| crystal | functional | remark | result |
|---|---|---|---|
| Ag substituting for In in free-standing monolayer InSe | HSE06 | a charge is only barely stable | most stable charge with Fermi level in mid gap 0.00 e; highest stable charge 0.00 e; lowest stable charge -2 e |
| an adatom of H on free-standing monolayer WS2 (2H) under 4% biaxial tension | dielectric-dependent range-separated hybrid r2SCAN | - | most stable charge with Fermi level in mid gap 1 e; highest stable charge 1 e; lowest stable charge 0.00 e |
| free-standing 2H-MoS₂ monolayer with Sn at the S site | r2SCAN+rVV10 | - | most stable charge with Fermi level in mid gap 0.00 e |
| single O atom adsorbed on a suspended h-BN monolayer | rev-vdW-DF2 | - | most stable charge with Fermi level in mid gap 0.00 e |